First-principles data

Calculations on an O atom (neighbours Ga at 1.85 Å (which has 4 O), Ga at 1.89 Å (4 O), Ga at 1.98 Å (3 O); 3.07 Å from the defect) at an O vacancy (charge 0; the missing O was bonded to 1 Ga and 3 Zn; nearest metals Zn at 1.6 Å, Ga at 1.6 Å, Zn at 1.8 Å, Ga at 3.0 Å and Zn at 3.0 Å) in amorphous Ga-Zn oxide (Ga:Zn = 1:1) (1 eV broadening, energy scale calibrated to ZnO's measured peak) with LAK with a full core hole on r2SCAN geometries (remark: such values missed their lab check; a learned potential made the glass) yield a X-ray absorption onset E_onset at the O K edge (0.25 Mb criterion) of 532.64 eV, an O K-edge XAS intensity-weighted average energy (IWAE, 528–548 eV) of 538.64 eV, an O K-edge XAS peak position (1st of 2 peaks) of 535.5 eV and an absorption peak position E_peak at the O K edge (peak 2 of 2) of 537.5 eV.
With LAK with a full core hole on r2SCAN geometries, we obtain for an O atom (of a hydroxyl; neighbours Ga at 2.07 Å (which has 5 O), In at 2.24 Å (6 O), In at 2.26 Å (6 O); H at 0.978 Å; 0.98 Å from the defect) at interstitial H (charge +1; as a hydroxyl; nearest metals In at 2.4 Å, Ga at 2.5 Å, In at 2.6 Å, Ga at 3.0 Å and Ga at 3.4 Å) in amorphous In-Ga oxide (In:Ga = 1:5) (1 eV broadening, energy scale calibrated to ZnO's measured peak) (remark: such values missed their lab check; a learned potential made the glass) a X-ray absorption onset E_onset at the O K edge (0.25 Mb criterion) of 533.87 eV, an O K-edge XAS intensity-weighted average energy (IWAE, 528–548 eV) of 539.52 eV, an O K-edge XAS peak position (1st of 3 peaks) of 535.8 eV, an absorption peak position E_peak at the O K edge (peak 2 of 3) of 539.3 eV and an E_peak (O K-edge absorption, peak 3 of 3) of 542.2 eV.
With LAK with a full core hole on r2SCAN geometries, we obtain for an O atom (neighbours Ga at 1.84 Å (which has 4 O), In at 2.10 Å (5 O), In at 2.18 Å (6 O)) in non-crystalline In–Ga–Zn oxide with [In]:[Ga]:[Zn] = 2:3:1 (defect-free, melt-quenched sample 8, broadened by 1 eV, energy scale aligned to the experimental peak of ZnO) (remark: such values missed their lab check; a learned potential made the glass) a X-ray absorption onset E_onset at the O K edge (0.25 Mb criterion) of 531.86 eV, an O K-edge XAS intensity-weighted average energy (IWAE, 528–548 eV) of 538.63 eV, an O K-edge XAS peak position (1st of 4 peaks) of 533.8 eV, an absorption peak position E_peak at the O K edge (peak 2 of 4) of 538.1 eV, an E_peak (O K-edge absorption, peak 3 of 4) of 540.1 eV and an O K-edge XANES peak energy (peak 4 of 4) of 545.5 eV.
With r2SCAN with a full core hole, we obtain for an O atom (of a hydroxyl; neighbours Zn at 1.93 Å (which has 5 O), In at 2.10 Å (6 O); H at 0.973 Å; 0.97 Å from the defect) at interstitial H (charge +1; as a hydroxyl; nearest metals Zn at 2.6 Å, Ga at 2.8 Å, In at 2.8 Å, In at 2.8 Å and Ga at 2.9 Å) in amorphous In-Ga-Zn oxide (In:Ga:Zn = 2:1:3) (1 eV broadening, energy scale calibrated to ZnO's measured peak) (remark: such values missed their lab check; a learned potential made the glass; includes a lasting rearrangement of the glass) a X-ray absorption onset E_onset at the O K edge (0.25 Mb criterion) of 533.44 eV, an O K-edge XAS intensity-weighted average energy (IWAE, 528–548 eV) of 539.54 eV, an O K-edge XAS peak position (1st of 2 peaks) of 534.5 eV and an absorption peak position E_peak at the O K edge (peak 2 of 2) of 538.3 eV.
With r2SCAN with half a core hole, we obtain for an O atom (neighbours Zn at 1.95 Å (which has 4 O), Zn at 1.98 Å (4 O), Zn at 1.98 Å (4 O), Zn at 1.99 Å (4 O)) in non-crystalline In–Ga–Zn oxide with [In]:[Ga]:[Zn] = 1:1:4 (quenched structure 2 without defects, reorganized into a lower-energy form, spectrum broadened by 1 eV, energy scale aligned using the measured ZnO peak) (remark: such values missed their lab check; a learned potential made the glass) a X-ray absorption onset E_onset at the O K edge (0.25 Mb criterion) of 532.03 eV, an O K-edge XAS intensity-weighted average energy (IWAE, 528–548 eV) of 538.91 eV, an O K-edge XAS peak position (1st of 3 peaks) of 535.3 eV, an absorption peak position E_peak at the O K edge (peak 2 of 3) of 537.0 eV and an E_peak (O K-edge absorption, peak 3 of 3) of 544.8 eV.
With LAK with a full core hole on r2SCAN geometries, we obtain for an O atom (neighbours Zn at 1.93 Å (which has 4 O), Zn at 1.95 Å (3 O), Ga at 1.96 Å (4 O), Zn at 1.97 Å (4 O); 2.86 Å from the defect) at an O vacancy (charge +2; the missing O was bonded to 4 Zn; nearest metals Zn at 2.4 Å, Zn at 2.5 Å, Zn at 2.5 Å, Zn at 2.7 Å and Zn at 3.6 Å) in gallium zinc oxide (amorphous, 1 Ga per 5 Zn) (1 eV line broadening, absolute energy scale set by the measured peak of ZnO) (remark: such values missed their lab check; a learned potential made the glass) a X-ray absorption onset E_onset at the O K edge (0.25 Mb criterion) of 532.28 eV, an O K-edge XAS intensity-weighted average energy (IWAE, 528–548 eV) of 538.99 eV, an O K-edge XAS peak position (1st of 5 peaks) of 534.7 eV, an absorption peak position E_peak at the O K edge (peak 2 of 5) of 536.4 eV, an E_peak (O K-edge absorption, peak 3 of 5) of 538.2 eV and an O K-edge XANES peak energy (peak 4 of 5) of 542.2 eV.
With r2SCAN with a full core hole, we obtain for an O atom (neighbours Ga at 1.87 Å (which has 4 O), Zn at 1.99 Å (4 O), Zn at 2.12 Å (4 O), Zn at 2.16 Å (4 O)) in gallium zinc oxide (amorphous, 1 Ga per 2 Zn) (defect-free, melt-quenched sample 1, broadened by 1 eV, energy scale aligned to the experimental peak of ZnO) (remark: such values missed their lab check; a learned potential made the glass) a X-ray absorption onset E_onset at the O K edge (0.25 Mb criterion) of 532.60 eV, an O K-edge XAS intensity-weighted average energy (IWAE, 528–548 eV) of 538.24 eV, an O K-edge XAS peak position (1st of 2 peaks) of 534.0 eV and an absorption peak position E_peak at the O K edge (peak 2 of 2) of 543.9 eV.
With r2SCAN with half a core hole, we obtain for an O atom (neighbours Ga at 1.86 Å (which has 3 O), Zn at 1.99 Å (4 O), In at 2.09 Å (5 O); 2.78 Å from the defect) at an O vacancy (charge 0; the missing O was bonded to 2 Ga and 1 Zn; nearest metals Ga at 1.3 Å, Ga at 1.5 Å, Zn at 3.1 Å, Ga at 3.9 Å and In at 3.9 Å) in reduced-density amorphous InGaZnO4 (ρ = 5.24 g cm⁻³) (1 eV line broadening, absolute energy scale set by the measured peak of ZnO) (remark: such values missed their lab check; a learned potential made the glass) a X-ray absorption onset E_onset at the O K edge (0.25 Mb criterion) of 531.25 eV, an O K-edge XAS intensity-weighted average energy (IWAE, 528–548 eV) of 538.69 eV, an O K-edge XAS peak position (1st of 4 peaks) of 534.0 eV, an absorption peak position E_peak at the O K edge (peak 2 of 4) of 538.1 eV, an E_peak (O K-edge absorption, peak 3 of 4) of 539.4 eV and an O K-edge XANES peak energy (peak 4 of 4) of 543.6 eV.